Calculated properties

According to r²SCAN+rVV10, orthorhombic CsRb2BiO4 in Pmn21 has a formation enthalpy of -1.42 eV/atom.
According to r2SCAN, SrBePH in P3m1 has a formation enthalpy of -0.87 eV/atom.